At the r2SCAN on r2SCAN+rVV10 geometries level, reacted SF6 (split into F4S (with no bond to the surface) and 2 × F (on Si)) on Si(100)-(2×1), with one OH and one H on each dimer, and every OH on the same side of the row (coverage 0.85 per nm²) (remark: other products may be lower) shows a shift of the vacuum level by the adsorbate (relative to the adsorbate-free surface) of 0.45 eV.

According to r2SCAN on r2SCAN+rVV10 geometries, reacted HCOOH (split into CHO2 (on Hf) and H (on O)) on amorphous HfO2 with 6.7 OH per nm² (coverage 0.84 per nm²) (remark: one small patch, and a learned potential made the glass; other products may be lower) has a shift of the vacuum level by the adsorbate (relative to the adsorbate-free surface) of -0.17 eV.

According to r2SCAN on r2SCAN+rVV10 geometries, intact adsorbed hexafluoroacetylacetone (enol) on amorphous InGaZnO4 with 6.9 OH per nm² (coverage 0.86 per nm²) (remark: one small patch, and a learned potential made the glass; the surface is metastable, as it has a lower form; at best metastable, as a reacted form is lower; a bond of the surface opens) has a shift of the vacuum level by the adsorbate (relative to the adsorbate-free surface) of 0.34 eV.

At the r2SCAN on r2SCAN+rVV10 geometries level, the adsorbed product of the step O-AlCl2* + H2O → O-AlCl(OH)* + HCl (earlier: AlCl3 monomer binds at O-H and loses Cl as HCl) on hydroxylated α-Al2O3(0001) surface with 15.3 bridging OH groups per nm² (adsorbate coverage of 0.73 per nm²) (remark: the product may have lower forms) shows a shift of the vacuum level by the adsorbate (relative to the adsorbate-free surface) of 0.99 eV.

According to r2SCAN on r2SCAN+rVV10 geometries, the adsorbed product of the step OH* + MeSO3H → O3SMe* + H2O on α-cristobalite SiO2(101) with 4.9 single silanols per nm² (coverage 0.61 per nm²) (remark: the product may have lower forms) has a shift of the vacuum level by the adsorbate (relative to the adsorbate-free surface) of -0.13 eV.

At the r2SCAN on r2SCAN+rVV10 geometries level, reacted ZnEt2 (split into C2H5Zn (on Ge) and C2H5 (on Ge)) on pristine p(2×2)-reconstructed Ge(100) with buckled dimers (adsorbate coverage of 0.78 per nm²) (remark: other products may be lower) shows a shift of the vacuum level by the adsorbate (relative to the adsorbate-free surface) of -0.38 eV.

According to r2SCAN on r2SCAN+rVV10 geometries, intact adsorbed ClF3 on β-Si3N4(0001) with 6.0 NH2 and 6.0 NH per nm² (coverage 0.67 per nm²) (remark: at best metastable, as a reacted form is lower) has a shift of the vacuum level by the adsorbate (relative to the adsorbate-free surface) of 1.22 eV.